mBEEF run on tetragonal Cs3H5Mn (I4/mcm), neutral lithium in an interstitial position, supercell of 36 atoms finished: total spin magnetic moment of the cell = 19 μ_B, max. atomic spin moment ms = 4.311 μ_B